rev-vdW-DF2 predicts that SiIN(C(CH<sub>3</sub>)(NCH<sub>3</sub>))(CH<sub>3</sub>)* → SiN(C(CH<sub>3</sub>)(NCH<sub>3</sub>))(CH<sub>3</sub>)* + I* on the Co/Si-terminated CoSi<sub>2</sub>(110) surface (remark: not checked against measurements) has a reaction energy for separately adsorbed reactants and products of -0.69 eV.
RPBE//rev-vdW-DF2 gives the reaction CH3CH2I* → C2H5* + I* on Ru(0001) precovered with 2.9 CH2CHCH2 per nm² (1.02 nm² cell) (remark: not checked against measurements) a reaction energy for separately adsorbed reactants and products of -1.11 eV.